Relaxed structures from a DFT study of an ordered monolayer of the thiol C12H26S (R-SH → RS* + H*, R = dodecyl, H* on a surface anion) on bare RuO2(110)

They can include metastable forms, forms that only their symmetry keeps from distorting, and reference structures, such as a clean host or a free molecule. Many lattices were held, and may come from another functional. Learned potentials proposed many of the starting structures, and made any amorphous part.

A slab (24 C, 52 H, 24 O, 12 Ru and 2 S atoms), relaxed in rev-vdW-DF2 with the first 12 atoms held:
114
Lattice="5.1393 -3.4846 0 3.544 5.2269 0 0 0 48" pbc="T T F"
O 2.57 -1.742 1
O 0 0 1
Ru 3.855 -2.614 2.229
O 4.937 -1.017 2.229
Ru 1.285 -0.871 2.229
O 2.367 0.725 2.229
Ru 4.342 0.871 2.229
O 6.316 1.017 2.229
Ru 1.772 2.613 2.229
O 3.747 2.759 2.229
O 2.57 -1.742 3.457
O 0 0 3.457
O 4.34 0.871 4.167
O 1.775 2.613 4.167
Ru 2.572 -1.741 5.373
O 4.545 -1.6 5.38
Ru 5.627 -0.001 5.418
O 1.971 0.145 5.385
O 6.709 1.599 5.379
Ru 3.058 1.742 5.421
O 4.144 3.339 5.384
Ru 3.543 5.225 5.373
O 6.906 -0.864 6.672
O 4.35 0.864 6.671
O 2.583 -1.739 7.301
O 8.669 1.735 7.3
Ru 3.855 -2.614 8.501
Ru 4.828 4.355 8.483
O 2.345 0.703 8.594
O 3.775 2.775 8.596
O 4.942 -1.032 8.658
Ru 4.336 0.88 8.685
O 6.317 1.028 8.665
Ru 1.785 2.598 8.688
O 2.582 -1.711 9.843
O 3.536 5.206 9.839
H 3.06 -1.016 10.347
H 8.197 1.042 10.363
S 3.947 0.921 10.995
S 2.189 2.556 10.997
H 5.615 2.572 11.362
H 0.865 0.648 11.474
H 5.176 -1.339 11.892
C 6.13 -1.887 12.009
C 5.222 1.77 12.004
H 6.018 1.009 12.106
H 3.972 3.026 13.228
C 4.777 2.282 13.363
H 2.793 -1.443 13.535
H 2.331 0.89 13.543
C 1.351 1.395 13.472
H 7.147 -0.073 13.909
H 0.613 0.672 13.876
H 4.358 1.465 13.978
C 5.937 2.937 14.126
H 6.768 2.213 14.232
C 6.479 -0.839 14.346
H 5.463 -0.4 14.343
H 4.696 4.169 15.402
C 5.503 3.418 15.511
H 2.765 1.867 15.768
C 1.774 2.36 15.781
H 3.517 -0.339 15.857
H 5.05 2.568 16.058
H 6.217 -1.856 16.236
H 7.654 0.865 16.186
C 3.081 -1.221 16.366
H 3.9 -1.961 16.454
C 6.99 0.119 16.664
H 5.991 0.592 16.725
H 1.786 -0.086 17.678
C 2.604 -0.827 17.765
H 3.359 2.826 17.999
C 2.362 3.304 18.07
H 4.137 0.642 18.194
H 5.702 3.512 18.255
H 6.839 -0.929 18.549
H 8.253 1.805 18.487
H 4.529 -0.996 18.738
C 3.702 -0.262 18.664
C 7.598 1.051 18.967
H 6.6 1.522 19.053
H 2.383 0.816 20.001
C 3.212 0.084 20.07
H 3.997 3.761 20.275
C 2.991 4.217 20.363
H 2.779 -0.822 20.537
H 4.729 1.559 20.521
H 5.31 -2.509 20.829
H 2.347 3.445 20.829
H 5.141 -0.084 21.03
C 4.306 0.642 20.978
C 8.203 1.947 21.286
H 7.198 2.403 21.366
C 3.83 0.958 22.395
H 2.998 1.688 22.352
H 1.054 -0.558 22.606
C 3.579 5.094 22.684
H 3.408 0.041 22.851
H 5.327 2.443 22.856
H 2.949 4.295 23.122
H 5.842 -1.63 23.202
H 5.786 0.794 23.291
C 4.938 1.504 23.294
C 5.199 -2.421 23.634
H 4.182 -1.988 23.696
C 4.488 1.753 24.732
H 3.642 2.46 24.768
H 1.564 0.269 24.999
C 0.552 0.705 25.035
H 4.157 0.816 25.21
H 5.301 2.174 25.345
H 8.571 1.706 25.508
H 5.731 -1.896 25.692

A slab (24 C, 52 H, 24 O, 12 Ru and 2 S atoms), relaxed in rev-vdW-DF2 with the first 12 atoms held:
114
Lattice="5.1393 -3.4846 0 3.544 5.2269 0 0 0 48" pbc="T T F"
O 2.57 -1.742 1
O 0 0 1
Ru 3.855 -2.614 2.229
O 4.937 -1.017 2.229
Ru 1.285 -0.871 2.229
O 2.367 0.725 2.229
Ru 4.342 0.871 2.229
O 6.316 1.017 2.229
Ru 1.772 2.613 2.229
O 3.747 2.759 2.229
O 2.57 -1.742 3.457
O 0 0 3.457
O 4.343 0.872 4.161
O 1.774 2.615 4.161
Ru 2.573 -1.739 5.38
O 4.547 -1.599 5.382
Ru 0.001 -0.001 5.38
Ru 5.628 0.001 5.409
O 1.973 0.146 5.382
O 6.711 1.602 5.385
Ru 3.058 1.744 5.411
O 4.144 3.342 5.386
O 4.34 0.869 6.653
O 1.776 2.62 6.659
O 2.578 -1.728 7.309
O 0.006 -0.003 7.31
Ru 3.862 -2.607 8.503
Ru 1.293 -0.866 8.509
O 4.929 -1.031 8.614
O 2.375 0.728 8.63
O 6.336 1.044 8.6
O 3.749 2.771 8.631
Ru 6.9 -0.88 8.688
Ru 4.364 0.893 8.679
O 2.584 -1.733 9.84
O 3.543 5.217 9.841
H 3.014 -1.073 10.43
H 3.087 4.552 10.405
S 6.83 -0.666 11.01
S 4.43 0.721 10.985
H 5.172 -2.308 11.629
H 4.493 3.038 11.627
H 6.054 2.237 11.946
C 4.962 2.139 12.049
C 6.076 -1.935 12.126
H 1.658 0.718 12.203
H 5.076 -0.434 13.19
C 5.754 -1.255 13.446
H 3.625 1.234 13.474
C 4.524 1.878 13.491
H 6.66 -0.791 13.872
H 3.428 3.715 13.851
H 5.302 1.3 14.013
H 4.255 -2.704 14.088
C 4.185 3.089 14.359
C 5.05 -2.075 14.535
H 5.074 3.731 14.512
H 3.674 -0.493 15.014
H 0.615 0.721 15.034
C 4.425 -1.105 15.549
H 2.907 1.773 15.483
C 3.642 2.573 15.7
H 5.201 -0.389 15.886
H 7.328 0.647 16.014
H 4.458 2.072 16.256
H 6.58 2.73 16.453
C 2.962 3.597 16.598
C 3.759 -1.723 16.773
H 3.685 4.367 16.922
H 2.273 -0.171 17.006
H 4.513 -2.246 17.39
H 1.627 2.147 17.483
C 3.035 -0.682 17.629
C 2.309 2.951 17.822
H 3.75 0.107 17.932
H 5.903 0.951 18.073
H 3.083 2.446 18.432
H 5.203 3.166 18.566
C 6.673 0.45 18.693
C 2.365 -1.266 18.871
H 7.353 1.252 19.035
H 0.861 0.273 19.106
H 3.129 -1.77 19.495
H 5.302 -0.978 19.572
C 1.626 -0.236 19.724
C 6.001 -0.189 19.908
H 2.333 0.555 20.038
H 4.488 1.333 20.159
H 6.765 -0.705 20.521
H 3.801 3.591 20.639
C 5.256 0.824 20.775
C 4.506 4.381 20.958
H 5.96 1.618 21.086
H 4.595 -2.802 21.237
H 5.276 3.866 21.564
H 3.881 -0.561 21.718
C 0.227 0.162 21.838
C 4.593 0.231 22.017
H 0.933 0.949 22.165
H 3.1 1.77 22.224
H 5.357 -0.272 22.641
H 7.526 0.509 22.737
C 3.87 1.286 22.852
C 8.253 1.274 23.067
H 4.587 2.084 23.112
H 6.789 2.853 23.413
H 3.878 4.215 23.651
H 2.49 -0.039 23.908
C 7.557 2.291 23.968
C 3.228 0.749 24.129
H 4.733 -2.202 24.366
H 2.709 1.549 24.682
H 3.985 0.314 24.802
H 7.064 1.805 24.825

A slab (24 C, 52 H, 24 O, 12 Ru and 2 S atoms), relaxed in rev-vdW-DF2 with the first 12 atoms held:
114
Lattice="5.1393 -3.4846 0 3.544 5.2269 0 0 0 48" pbc="T T F"
O 2.57 -1.742 1
O 0 0 1
Ru 3.855 -2.614 2.229
O 4.937 -1.017 2.229
Ru 1.285 -0.871 2.229
O 2.367 0.725 2.229
Ru 4.342 0.871 2.229
O 6.316 1.017 2.229
Ru 1.772 2.613 2.229
O 3.747 2.759 2.229
O 2.57 -1.742 3.457
O 0 0 3.457
O 4.338 0.865 4.168
O 1.768 2.608 4.168
O 4.54 -1.607 5.39
Ru 5.622 -0.006 5.424
O 1.967 0.139 5.387
O 6.705 1.593 5.378
Ru 3.053 1.736 5.424
O 4.138 3.333 5.376
Ru 6.109 3.479 5.372
Ru 3.539 5.219 5.374
O 4.334 0.862 6.675
O 1.773 2.615 6.676
O 6.106 3.475 7.294
O 3.515 5.181 7.299
Ru 7.382 2.59 8.483
Ru 4.81 4.326 8.489
O 4.922 -1.052 8.617
O 2.323 0.693 8.608
Ru 6.881 -0.911 8.709
Ru 4.317 0.845 8.715
O 6.286 1.004 8.662
O 3.746 2.734 8.651
O 2.652 -1.642 9.783
O 8.624 1.671 9.803
H 8.148 0.998 10.341
H 5.882 3.049 10.53
S 4.105 0.746 11.065
S 1.874 2.582 11.067
H 1.104 0.37 11.459
H 4.721 3.022 11.601
H 6.103 1.845 11.829
H 4.999 -1.914 11.885
C 0.923 1.305 11.995
C 5.024 2.034 11.991
H 2.375 0.802 13.498
C 1.328 1.145 13.453
C 4.74 2.069 13.492
H 2.562 -1.482 13.709
H 3.771 2.573 13.652
H 6.815 -0.258 13.932
H 0.718 0.306 13.851
H 4.642 1.048 13.894
H 6.756 2.201 14.279
C 5.837 2.82 14.255
C 6.283 -1.13 14.361
H 5.212 -0.854 14.391
H 4.538 3.86 15.631
H 2.685 1.695 15.718
C 5.406 3.172 15.678
C 1.651 2.085 15.776
H 3.339 -0.512 16.037
H 7.361 0.636 16.22
H 1.049 1.275 16.233
H 5.038 2.257 16.183
C 2.957 -1.424 16.536
H 3.816 -2.12 16.605
C 6.776 -0.179 16.691
H 5.742 0.203 16.788
C 2.473 -1.075 17.943
H 1.628 -0.361 17.872
H 3.228 2.602 17.97
C 2.205 3.012 18.077
H 3.964 0.432 18.379
H 5.605 3.241 18.419
H 7.99 1.543 18.524
H 1.606 2.213 18.555
C 3.556 -0.487 18.844
H 4.403 -1.199 18.909
C 7.387 0.744 18.999
H 6.365 1.156 19.11
H 2.221 0.553 20.193
C 3.062 -0.165 20.253
H 3.843 3.509 20.267
C 2.819 3.914 20.379
H 2.647 -1.084 20.711
H 4.557 1.328 20.712
H 2.221 3.104 20.843
H 5.05 -2.788 20.863
H 4.996 -0.313 21.205
C 4.15 0.401 21.162
C 7.987 1.632 21.319
H 6.963 2.039 21.419
H 2.832 1.417 22.549
C 3.673 0.697 22.582
H 4.434 4.409 22.609
C 3.399 4.79 22.705
H 3.265 -0.229 23.03
H 5.149 2.198 23.053
H 2.81 3.961 23.145
H 5.59 -1.915 23.231
H 5.635 0.551 23.47
C 4.777 1.249 23.483
C 4.98 -2.731 23.662
H 3.949 -2.338 23.731
C 4.326 1.478 24.923
H 1.38 0.016 25.02
H 3.466 2.167 24.966
C 0.351 0.408 25.059
H 4.016 0.531 25.395
H 8.403 1.378 25.529
H 5.132 1.911 25.537
H 5.492 -2.197 25.72

A slab (24 C, 52 H, 24 O, 12 Ru and 2 S atoms), relaxed in rev-vdW-DF2 with the first 12 atoms held:
114
Lattice="5.1393 -3.4846 0 3.544 5.2269 0 0 0 48" pbc="T T F"
O 2.57 -1.742 1
O 0 0 1
Ru 3.855 -2.614 2.229
O 4.937 -1.017 2.229
Ru 1.285 -0.871 2.229
O 2.367 0.725 2.229
Ru 4.342 0.871 2.229
O 6.316 1.017 2.229
Ru 1.772 2.613 2.229
O 3.747 2.759 2.229
O 2.57 -1.742 3.457
O 0 0 3.457
O 4.343 0.871 4.16
O 1.772 2.614 4.16
Ru 2.572 -1.74 5.382
O 4.545 -1.6 5.385
Ru 5.627 0 5.407
O 1.972 0.145 5.384
O 6.71 1.601 5.385
Ru 3.057 1.743 5.408
O 4.143 3.34 5.384
Ru 3.544 5.225 5.381
O 4.338 0.869 6.652
O 1.776 2.617 6.655
O 2.571 -1.733 7.311
O 3.546 5.217 7.312
Ru 3.857 -2.615 8.502
Ru 1.288 -0.871 8.514
O 4.923 -1.038 8.6
O 2.367 0.724 8.631
O 6.327 1.04 8.596
O 3.747 2.765 8.633
Ru 6.894 -0.882 8.68
Ru 4.356 0.884 8.672
O 2.581 -1.743 9.843
O 3.541 5.221 9.852
H 3.019 -1.095 10.44
H 3.088 4.55 10.413
S 6.789 -0.604 10.979
S 4.424 0.651 10.979
H 4.815 2.962 11.517
H 5.378 -2.44 11.658
C 6.194 -1.896 12.15
C 4.983 2.029 12.068
H 6.074 1.898 12.177
H 1.899 0.89 12.281
H 4.748 -0.854 13.346
H 3.348 2.612 13.344
C 4.278 2.024 13.424
C 5.777 -1.236 13.461
H 6.41 -0.346 13.644
H 3.974 1 13.703
H 5.465 3.621 14.313
H 5.169 -2.989 14.616
C 5.133 2.593 14.56
C 5.843 -2.115 14.713
H 6.055 1.986 14.667
H 1.728 0.968 14.837
H 4.405 -0.961 15.844
H 3.479 3.259 15.784
C 5.465 -1.274 15.935
H 6.058 -0.337 15.902
C 4.361 2.595 15.881
H 3.957 1.578 16.06
H 2.035 -1.186 16.94
C 5.177 3.022 17.1
H 6.057 2.356 17.207
C 5.681 -1.918 17.302
H 5.044 -2.818 17.41
H 1.591 1.22 17.387
H 4.327 -0.594 18.343
H 5.998 -0.019 18.271
H 3.459 3.633 18.264
C 5.38 -0.927 18.427
C 4.357 2.995 18.391
H 3.978 1.967 18.561
H 1.978 -0.745 19.442
C 5.131 3.461 19.623
C 5.627 -1.451 19.84
H 6.02 2.815 19.767
H 1.54 1.697 19.931
H 4.999 -2.346 20.021
H 5.962 0.497 20.714
H 3.387 4.084 20.741
H 4.284 -0.059 20.803
C 5.335 -0.397 20.907
C 4.293 3.465 20.901
H 3.928 2.439 21.107
H 1.882 -0.216 21.898
C 5.052 3.992 22.118
C 5.568 -0.875 22.338
H 5.952 3.367 22.289
H 4.946 -1.771 22.532
H 6.621 -1.201 22.45
H 5.878 1.089 23.191
H 3.302 4.638 23.216
H 4.202 0.523 23.261
C 5.253 0.194 23.383
C 4.213 4.031 23.395
H 3.855 3.01 23.634
H 1.778 0.391 24.349
C 1.424 -0.627 24.596
H 2.336 -1.232 24.77
C 5.47 -0.272 24.823
H 4.863 -1.178 25.004
H 6.525 -0.58 24.951
H 5.72 1.709 25.703
H 8.356 1.763 25.722
H 4.054 1.087 25.77
C 5.116 0.798 25.853
C 4.126 4.642 25.871
H 3.805 3.631 26.169
H 1.14 -0.147 26.713
H 5.289 0.448 26.883

A slab (24 C, 52 H, 36 O, 18 Ru and 2 S atoms), relaxed in rev-vdW-DF2 with the first 18 atoms held:
132
Lattice="-1.5952 8.7116 0 -6.1137 -3.4846 0 0 0 48" pbc="T T F"
O 0 0 1
O -2.569 1.742 1
O -5.139 3.484 1
O -6.316 -1.017 2.229
Ru -4.341 -0.871 2.229
O -2.367 -0.726 2.229
Ru -1.285 0.871 2.229
O -4.937 1.017 2.229
Ru -3.854 2.613 2.229
O -2.772 4.21 2.229
Ru -6.424 4.356 2.229
Ru -0.797 4.356 2.229
O -5.341 5.952 2.229
Ru -3.367 6.098 2.229
O -1.393 6.244 2.229
O 0 0 3.457
O -2.569 1.742 3.457
O -5.139 3.484 3.457
O -4.348 -0.884 4.139
O -0.81 4.351 4.142
O -3.364 6.088 4.14
O -1.973 -0.148 5.377
Ru -5.648 0.007 5.368
O -4.549 1.594 5.374
Ru -2.578 1.734 5.401
O -0.609 1.878 5.399
O -7.113 3.333 5.387
Ru -5.142 3.474 5.403
O -3.172 3.62 5.395
Ru -2.09 5.216 5.393
O -5.739 5.357 5.402
Ru -4.637 6.95 5.365
Ru -1.6 8.705 5.397
O -4.338 -0.867 6.561
O -0.799 4.352 6.642
O -3.365 6.099 6.635
O -2.599 1.713 7.336
O -5.154 3.44 7.34
O -1.634 8.675 7.337
Ru -4.366 -0.905 8.436
O -6.314 -1.045 8.543
O -5.365 5.935 8.515
Ru -1.299 0.83 8.589
O -4.937 0.976 8.63
Ru -3.869 2.578 8.582
O -2.796 4.163 8.623
Ru -6.473 4.332 8.567
O -1.415 6.208 8.635
O -2.422 -0.755 8.656
Ru -0.813 4.322 8.666
Ru -3.387 6.064 8.676
O -1.604 8.701 9.702
O -2.567 1.704 9.942
O -5.199 3.449 9.899
H -2.086 2.373 10.506
H -4.809 4.096 10.538
H -4.588 0.537 10.914
S -0.909 4.153 10.99
S -3.526 5.815 10.956
H -1.924 -0.492 11.217
C -5.341 0.533 11.721
H -7.34 3.81 11.747
C -3.367 7.367 11.896
H -5.212 2.636 12.14
H -5.302 -0.44 12.243
H -2.918 1.553 12.479
C -1.982 7.401 12.543
H -2.571 -1.346 12.658
H -0.216 0.841 12.668
C -5.069 1.692 12.689
H -5.675 5.076 13.149
H -1.873 6.521 13.204
C -0.117 -0.036 13.337
C -3.66 1.661 13.292
H -3.443 3.807 13.45
H -5.824 1.683 13.497
H -3.545 0.765 13.932
H -1.189 2.813 13.91
C -6.429 5.159 13.958
H -0.878 0.087 14.132
C -3.34 2.92 14.106
H -4.595 -1.418 14.233
H -6.325 4.236 14.562
C -1.938 2.909 14.72
H -3.952 6.184 14.672
C -4.511 -2.346 14.834
H -4.093 3.041 14.909
H -1.707 5.053 14.929
H -1.821 2.005 15.349
H -5.576 0.507 15.416
C -4.717 6.294 15.467
H -5.274 -2.254 15.631
C -1.62 4.147 15.561
H -2.877 -0.285 15.725
H -4.643 5.372 16.077
C -6.345 0.622 16.204
H -2.229 7.379 16.166
C -2.789 -1.206 16.334
H -6.095 2.761 16.429
H -2.386 4.26 16.353
H -6.264 -0.287 16.831
H -3.863 1.676 16.898
C -2.993 7.457 16.964
H -3.551 -1.107 17.131
C -6.016 1.85 17.055
H -1.223 0.88 17.232
H -2.894 6.533 17.566
C -4.626 1.795 17.692
H -6.654 5.094 17.682
C -1.103 -0.038 17.84
H -6.778 1.963 17.849
H -4.373 3.935 17.917
H -4.548 0.887 18.322
H -2.14 2.853 18.325
C -4.282 3.022 18.538
C -7.421 5.19 18.474
H -1.869 0.029 18.636
H -5.656 -1.375 18.654
C -2.878 2.962 19.141
H -7.308 4.294 19.115
H -4.96 6.358 19.169
C -5.542 -2.265 19.301
H -5.028 3.134 19.348
H -2.591 5.111 19.406
H -2.787 2.045 19.753
C -4.152 -2.261 19.935
C -2.521 4.18 19.992
H -6.312 -2.165 20.089
H -1.493 4.109 20.385
H -3.965 -1.331 20.497
H -5.626 5.607 20.634
H -3.203 4.281 20.852

A slab (24 C, 52 H, 36 O, 18 Ru and 2 S atoms), relaxed in rev-vdW-DF2 with the first 18 atoms held:
132
Lattice="7.7089 -5.2269 0 3.544 5.2269 0 0 0 48" pbc="T T F"
O 5.139 -3.485 1
O 2.57 -1.742 1
O 0 0 1
Ru 6.424 -4.356 2.229
O 7.507 -2.76 2.229
Ru 3.855 -2.614 2.229
O 4.937 -1.017 2.229
Ru 1.285 -0.871 2.229
Ru 6.911 -0.871 2.229
O 8.886 -0.725 2.229
O 2.367 0.725 2.229
Ru 4.342 0.871 2.229
O 6.316 1.017 2.229
Ru 1.772 2.613 2.229
O 3.747 2.759 2.229
O 5.139 -3.485 3.457
O 2.57 -1.742 3.457
O 0 0 3.457
O 6.913 -0.859 4.138
O 4.354 0.877 4.141
O 1.779 2.624 4.138
Ru 5.143 -3.471 5.404
O 7.111 -3.333 5.379
Ru 2.579 -1.735 5.402
Ru 8.183 -1.721 5.365
O 4.551 -1.586 5.377
O 9.285 -0.128 5.402
Ru 0.008 0.01 5.403
Ru 5.636 0.013 5.389
O 1.982 0.146 5.38
O 6.719 1.608 5.394
Ru 3.08 1.736 5.369
O 4.152 3.35 5.402
O 6.907 -0.867 6.636
O 4.353 0.874 6.641
O 1.768 2.608 6.558
O 5.158 -3.44 7.34
O 2.594 -1.713 7.336
O 0.032 0.044 7.348
Ru 9.495 -2.584 8.435
O 8.906 -0.717 8.514
O 3.738 2.782 8.537
Ru 6.463 -4.335 8.587
O 7.548 -2.721 8.646
Ru 3.876 -2.57 8.575
O 4.945 -0.996 8.634
Ru 1.293 -0.831 8.592
O 2.387 0.776 8.62
O 6.348 1.078 8.624
Ru 6.923 -0.827 8.67
Ru 4.369 0.901 8.664
O 0.006 0.004 9.721
O 5.19 -3.445 9.9
O 2.571 -1.704 9.925
H 5.64 2.86 10.499
H 8.335 1.154 10.555
S 7.05 -0.549 10.95
H 2.019 1.115 10.895
S 4.453 1.075 10.984
H 7.16 -2.944 11.282
C 2.765 1.162 11.706
C 7.015 -2.076 11.942
H 4.87 -2.05 11.911
H 2.756 -0.937 12.166
H 2.686 2.14 12.214
H 0.394 -0.054 12.38
C 5.668 -2.133 12.668
H 7.854 -2.022 12.659
C 2.535 0.007 12.688
H 9.17 0.932 12.864
C 1.103 -0.038 13.231
H 5.57 -1.244 13.318
H 6.862 1.789 13.265
C 5.464 -3.398 13.495
H 3.256 0.082 13.524
H 4.604 3.047 13.537
H 0.887 0.886 13.802
H 9.961 -1.311 13.876
C 7.601 1.789 14.09
C 4.403 3.966 14.122
H 6.22 -3.452 14.304
H 7.519 -0.347 14.42
H 3.877 -2.507 14.663
C 2.989 3.907 14.704
H 5.198 0.596 14.76
C 7.347 0.585 14.992
H 2.921 1.763 15.015
H 5.138 3.958 14.951
H 10.502 -0.399 15.285
H 8.294 -2.56 15.369
C 5.939 0.568 15.584
C 2.739 2.687 15.595
H 8.092 0.573 15.813
H 5.844 -1.571 15.892
C 9.039 -2.581 16.19
H 3.519 -0.68 16.238
H 5.774 1.497 16.165
H 3.483 2.675 16.415
C 5.67 -0.644 16.472
H 1.244 0.502 16.491
H 6.627 -3.826 16.84
H 8.862 -1.659 16.775
C 4.261 -0.673 17.062
C 1.069 1.425 17.075
H 6.411 -0.666 17.296
H 4.215 -2.806 17.405
H 4.076 0.261 17.624
C 7.367 -3.832 17.665
H 5.412 3.317 17.751
H 1.811 1.403 17.897
C 4.021 -1.876 17.973
H 3.118 4.484 18.011
H 7.187 -2.899 18.233
H 8.501 0.187 18.303
C 10.644 0.193 18.573
C 6.159 3.293 18.569
H 4.766 -1.864 18.793
H 6.105 1.148 18.826
C 9.225 0.178 19.141
H 2.43 -1.023 19.171
H 3.745 2.028 19.221
H 7.83 -5.035 19.406
C 5.917 2.053 19.433
H 9.093 -1.97 19.518
H 9.048 1.117 19.697
C 4.506 1.997 20.018
C 8.939 -1.016 20.05
H 6.66 2.028 20.251
H 7.9 -1.001 20.419
H 4.343 1.076 20.601
H 4.316 2.855 20.683
H 9.607 -1.017 20.927

A slab (24 C, 52 H, 36 O, 18 Ru and 2 S atoms), relaxed in rev-vdW-DF2 with the first 18 atoms held:
132
Lattice="-1.5952 8.7116 0 -6.1137 -3.4846 0 0 0 48" pbc="T T F"
O 0 0 1
O -2.569 1.742 1
O -5.139 3.484 1
O -6.316 -1.017 2.229
Ru -4.341 -0.871 2.229
O -2.367 -0.726 2.229
Ru -1.285 0.871 2.229
O -4.937 1.017 2.229
Ru -3.854 2.613 2.229
O -2.772 4.21 2.229
Ru -6.424 4.356 2.229
Ru -0.797 4.356 2.229
O -5.341 5.952 2.229
Ru -3.367 6.098 2.229
O -1.393 6.244 2.229
O 0 0 3.457
O -2.569 1.742 3.457
O -5.139 3.484 3.457
O -4.349 -0.88 4.139
O -0.804 4.352 4.138
O -3.367 6.088 4.142
O -1.974 -0.148 5.381
Ru -5.648 0.006 5.366
O -4.546 1.594 5.377
Ru -2.574 1.734 5.4
O -0.606 1.877 5.397
O -7.108 3.338 5.389
Ru -5.137 3.477 5.405
O -3.165 3.622 5.393
Ru -2.081 5.222 5.388
O -5.739 5.359 5.404
Ru -4.642 6.952 5.37
Ru -1.599 8.704 5.405
O -4.352 -0.871 6.569
O -6.912 0.878 6.634
O -3.353 6.097 6.631
O -2.575 1.719 7.33
O -5.144 3.454 7.342
O -1.63 8.661 7.352
Ru -4.357 -0.899 8.453
O -5.373 5.934 8.512
O -6.311 -1.054 8.573
O -2.407 -0.751 8.596
Ru -1.29 0.834 8.607
O -4.917 0.992 8.572
Ru -3.847 2.589 8.571
O -2.764 4.184 8.606
Ru -6.464 4.323 8.59
Ru -3.391 6.073 8.627
Ru -6.901 0.837 8.666
O -1.411 6.195 8.712
O -1.612 8.681 9.718
O -2.577 1.708 9.943
O -5.137 3.488 9.887
H -4.663 4.179 10.446
H -2.135 2.374 10.54
H -3.666 -0.918 10.634
S -3.664 5.978 10.933
S -6.712 0.45 10.97
H -4.465 -2.434 11.21
C -3.579 -1.788 11.337
H -7.043 2.805 11.425
C -6.77 1.935 12.039
H -4.646 2.318 11.986
H -2.568 0.659 12.228
H -1.408 -0.629 12.558
C -5.434 2.163 12.744
C -3.48 -1.223 12.755
H -1.462 5.251 12.774
C -2.363 -0.19 12.907
H -4.458 -0.775 13.007
H -6.005 4.21 13.211
H -5.15 1.259 13.313
H -3.59 4.301 13.33
H -4.921 6.652 13.46
H -1.179 2.143 13.738
C -5.495 3.357 13.705
H -6.206 -2.665 14.181
C -4.107 3.804 14.175
C -2.192 0.323 14.335
H -3.497 2.916 14.422
C -1.04 1.32 14.468
H -6.121 3.091 14.577
H -3.133 0.794 14.678
H -2.584 6.117 14.79
H -2.018 -0.53 15.019
H -5.917 0.181 15.267
H -4.929 5.498 15.267
C -4.135 4.735 15.39
H -1.982 4.69 15.639
C -2.799 5.438 15.64
H -4.897 -1.167 15.787
C -0.905 1.904 15.874
C -5.835 -0.626 16.024
H -1.841 2.43 16.143
H -4.424 4.153 16.286
H -7.468 4.264 16.319
H -0.805 1.081 16.608
H -4.531 1.697 16.779
C -2.759 6.227 16.949
H -3.624 6.92 16.988
H -6.713 2.854 17.067
C -1.468 7.021 17.147
H -3.581 0.314 17.33
C -5.718 0.001 17.414
H -6.636 0.579 17.639
C -4.493 0.904 17.554
H -2.897 5.531 17.799
H -6.16 5.828 17.827
H -5.672 -0.8 18.177
H -3.12 3.21 18.285
C -7.519 4.275 18.485
H -0.695 -0.291 18.582
H -5.363 4.445 18.579
C -6.247 5.105 18.663
H -2.203 1.794 18.799
C -4.345 1.55 18.932
H -5.239 2.168 19.15
C -3.086 2.411 19.051
H -3.188 -1.319 19.33
H -1.487 7.028 19.312
H -4.324 0.762 19.708
C -6.188 5.858 19.992
H -5.472 -2.186 20.072
H -4.016 6.017 20.15
C -4.904 6.671 20.156
C -2.9 3.029 20.435
H -2.002 3.667 20.476
H -3.767 3.65 20.715
H -6.282 5.136 20.824
H -3.301 -1.475 21.101
H -2.79 2.247 21.205

A slab (12 C, 26 H, 24 O, 12 Ru and 1 S atoms), relaxed in rev-vdW-DF2 with the first 12 atoms held:
75
Lattice="5.1393 -3.4846 0 3.544 5.2269 0 0 0 48" pbc="T T F"
O 2.57 -1.742 1
O 0 0 1
Ru 3.855 -2.614 2.229
O 4.937 -1.017 2.229
Ru 1.285 -0.871 2.229
O 2.367 0.725 2.229
Ru 4.342 0.871 2.229
O 6.316 1.017 2.229
Ru 1.772 2.613 2.229
O 3.747 2.759 2.229
O 2.57 -1.742 3.457
O 0 0 3.457
O 4.348 0.879 4.133
O 1.778 2.621 4.137
Ru 2.574 -1.735 5.404
O 4.543 -1.595 5.385
Ru 0.005 0.008 5.412
Ru 5.618 0.012 5.364
O 1.978 0.147 5.383
O 6.716 1.608 5.401
Ru 3.075 1.741 5.364
O 4.147 3.352 5.399
O 4.344 0.873 6.622
O 1.774 2.61 6.577
O 2.578 -1.718 7.337
O 0.02 0.027 7.368
Ru 6.917 -0.849 8.469
O 6.323 1.026 8.549
Ru 3.859 -2.598 8.613
O 4.958 -0.997 8.622
Ru 1.295 -0.854 8.623
O 2.38 0.765 8.603
Ru 4.352 0.882 8.629
O 3.739 2.768 8.601
O 5.147 -3.461 9.707
O 2.572 -1.74 9.993
H 5.657 2.792 10.542
H 7.141 -0.203 10.632
S 4.342 0.985 10.944
H 4.846 -1.358 11.054
C 5.196 -0.481 11.616
C 6.718 -0.411 11.654
H 4.113 4.397 11.832
H 1.964 2.079 11.937
H 6.923 1.657 12.291
H 4.814 -0.573 12.648
C 7.256 0.651 12.616
C 3.634 4.13 12.791
H 2.517 0.217 13.03
H 3.973 3.106 13.038
H 6.775 0.475 13.599
H 5.315 -2.603 13.67
C 0.563 -0.136 13.881
C 2.085 -0.081 14.006
H 2.471 -1.1 14.209
H 4.51 1.33 14.248
H 2.169 1.887 14.909
H 3.666 4.796 14.852
C 2.574 0.872 15.098
C 4.097 0.95 15.203
H 4.508 -0.072 15.33
H 6.507 2.307 15.479
H 2.156 0.556 16.073
H 4.161 2.852 16.231
C 4.584 1.835 16.35
C 6.108 1.93 16.44
H 6.532 0.913 16.568
H 4.992 -1.893 16.702
H 4.183 1.447 17.307
H 2.625 -1.387 17.448
C 4.581 -2.301 17.64
C 6.601 2.829 17.575
H 5.035 -3.295 17.794
H 4.914 -1.65 18.464
H 6.209 2.449 18.536
